First-principles data

| Crystal | System | Functional | Minimum bond length from adsorbed-species oxygen to surface molybdenum [angstrom] |
|---|---|---|---|
| atomic O adsorbed on Mo(110) precovered with 1.8 CH2CHCH2 per nm² | 1.12 nm² cell | rev-vdW-DF2 | 2.03 |